DFT results

MoW3 in Fm-3m (+2% biaxial strain in the (001) plane) was studied in PET-MAD-S 1.6 (machine-learned potential), where its strain energy per atom equals 16.10 meV atom⁻¹ and its direction-averaged in-plane stress σ$_{ip}$ (positive for tension) equals 7.976 GPa.
Within PBEsol, a sheet of InS (+4.5% uniaxial strain along a shortest lattice vector) is found to have a strain energy per atom of 10.38 meV atom⁻¹ and a uniaxial stress (tension positive) of 2.264 N/m.
Within PBEsol, CuAlTi2O6 in R3 (-2.25% biaxial strain in the (0001) plane) is found to have a strain energy per atom of 13.72 meV atom⁻¹ and a direction-averaged in-plane stress σ$_{ip}$ (positive for tension) of -10.19 GPa.
Within PBE, In$_2$Ga$_2$AlSb$_5$ in Imm2, #44 (+1.5% biaxial strain in the (001) plane) (remark: doubtful) is found to have a strain energy per atom of 2.749 meV atom⁻¹.
HfO$_6$RuSr$_2$ in #127 (-2% biaxial strain in the (001) plane) was studied in PET-MAD-S 1.6 (machine-learned potential), where its strain energy per atom equals 11.00 meV atom⁻¹ and its direction-averaged in-plane stress σ$_{ip}$ (positive for tension) equals -7.025 GPa.
Within PBE, Na3HfF8 in Cmcm (-4.5% biaxial strain in the (010) plane) is found to have a strain energy per atom of 17.21 meV atom⁻¹ and a direction-averaged in-plane stress σ$_{ip}$ (positive for tension) of -3.713 GPa.
211 MAX phase Nb$_2$AlC (-3% biaxial strain in the (11-20) plane) was studied in MACE-MPA-0 (machine-learned potential), where its strain energy per atom equals 23.39 meV atom⁻¹ and its direction-averaged in-plane stress σ$_{ip}$ (positive for tension) equals -8.794 GPa.
Within SevenNet-l3i5 (machine-learned potential), LiFeP$_2$O$_7$ in P2$_1$, #4 (-3% uniaxial strain along [001], other dimensions held) (remark: not the ground state) is found to have a strain energy per atom of 4.594 meV atom⁻¹ and an applied uniaxial stress (σ > 0 for tension) of -4.006 GPa.